First-principles data

formula & space group & case & theory & remark & result & expt. \\
\hline
ordered Sn$_{0.6}$Ge$_{0.4}$ & F222, orthorhombic & aluminum substitutional on tin (site 2 of 3), 1 in every 18 substituted & r2SCAN meta-GGA & - & substitutional energy 0.06 eV & - \\
Np1 Pt1 & Cmcm, orthorhombic & (010) surface plane, film 20.6 angstroms in thickness & r2SCAN meta-GGA & doubtful: the cells may be in different spin or electronic states, so their differences needn't come from the stated change & vacuum work function 3.15 eV & - \\
Ba1 Pt1 Te1 & P6$_3$/mmc, hexagonal & neutral oxygen at an interstitial site, supercell of 24 atoms & B1WC & doubtful & theoretical HOMO-LUMO energy gap ΔE$_{HL}$ 0.152 eV; M$_{tot}$ per cell 0.000 Bohr magnetons & - \\
C3 Ge1 Si12 & P1, triclinic & - & DFT-LDA & - & near-Fermi-level density of states (DOS, window half-width ≈ 0.4 eV) 0.118 states/eV per atom & - \\
Ca2MgCu3Sn4 & C222 & - & HSE03 & - & near-Fermi-level density of states (DOS, window half-width ≈ 0.4 eV) 0.336 states/eV per atom & - \\
As7 Ga6 In1 & I$\bar{4}$m2, tetragonal & antimony substitutional on arsenic (site 4 of 4), 1 in every 35 substituted & PET-MAD-S 1.6 (machine-learned potential) & - & substitutional energy 0.60 eV & - \\
MgCu2O3 & Pmmn & N substituting for O (4-fold site), 1 in 24 & r2SCAN+rVV10 & - & substitutional energy 3.73 eV & - \\
Pt3In8Ga & Pm-3m & - & DFT-LDA & - & near-Fermi-level density of states (DOS, window half-width ≈ 0.4 eV) 0.344 states/eV per atom & - \\
Ga2 Ge1 Te4 & I$\bar{4}$, tetragonal & - & HSE06 hybrid DFT & - & electron band mass 0.44 m0 & - \\
F1 H1 Mg1 O1 & Pnma, orthorhombic & - & HSE06 hybrid DFT & - & theoretical width of the largest electronic gap close to E$_F$ 6.839 eV; theoretical HOMO-LUMO energy gap ΔE$_{HL}$ 6.839 eV & - \\
Fe3 Ni2 Pt2 & P$\bar{1}$, triclinic & - & EAM (force field) & - & average volume per atom 11.8 A^3/atom & - \\
lead(II) titanate (PbTiO$_3$) & P2$_1$/m, monoclinic & - & DFT (PBEsol) & doubtful: it includes the strain energy of another functional's geometry & formation energy from the elements -2.26 eV per atom & PbTiO3 (tetragonal, P4mm): formation enthalpy -1145.2 kJ/mol (298 K) \\
Cr2 Ta1 & Fd$\bar{3}$m, cubic & gold substitutional on tantalum, 1 in every 8 substituted & WC & - & near-Fermi-level density of states (DOS, window half-width ≈ 0.4 eV) 0.940 states/eV per atom & - \\
Cu1 Gd1 O3 & Pnma, orthorhombic & - & DFT (PBEsol) & - & net magnetization 1.40 μB/atom & - \\
Co3 Ni3 Pd1 & R3, rhombohedral & neutral missing palladium atom, vs. pure elements, 28 atoms/cell & MACE-MPA-0 (machine-learned potential) & - & formation energy E$_f$ 1.66 eV & - \\
C3 Nb5 W1 & P3m1, trigonal & - & r2SCAN meta-GGA & - & near-Fermi-level density of states (DOS, window half-width ≈ 0.4 eV) 0.391 states/eV per atom & - \\
NaYP2O7 (sodium yttrium diphosphate) & No. 4 & Ge_{P} defect (site 1 of 2), 1 out of 8 & HSE06 hybrid DFT & - & substitutional energy 5.74 eV & - \\
Cl1 I1 Pb1 & P4/nmm, tetragonal & (100) surface plane, film 11.8 angstroms in thickness & PET-MAD-S 1.6 (machine-learned potential) & - & surface formation energy 0.12 J m⁻² & - \\
Ag2ZnSnS4 & Pmc21 & - & r2SCAN+SOC & - & formation energy from the elements -0.46 eV per atom & - \\
GaAlBN3 & Cc & neutral B vacancy, 36-atom cell, from the pure elements & r2SCAN meta-GGA & doubtful: the cell, or its vacuum, may be too small for this result & formation energy E$_f$ 7.67 eV & - \\
Al5 Ni3 Ru2 & Cmmm, orthorhombic & (100) surface plane, film 6.1 angstroms in thickness & PET-OMat-S (machine-learned potential) & - & surface formation energy 1.89 J m⁻² & - \\
ordered Hf$_{0.5}$Zr$_{0.5}$V$_2$ & F$\bar{4}$3m, cubic & neutral zirconium on the vanadium site, supercell of 24 atoms & r2SCAN meta-GGA & - & near-Fermi-level density of states (DOS, window half-width ≈ 0.4 eV) 1.733 states/eV per atom & - \\
Cd1 Cr1 I1 O6 & P312, trigonal & neutral chromium interstitial, supercell of 27 atoms & DFT-LDA & not the ground state & M$_{tot}$ per cell 9 Bohr magnetons; maximum local spin moment 2.712 Bohr magnetons & - \\
Ca2 O7 Ru2 & I4$_1$/amd, tetragonal & sulfur substitutional on oxygen (next to 4 Ca), 1 in every 28 substituted & HSE06 hybrid DFT & - & substitutional energy 3.38 eV & - \\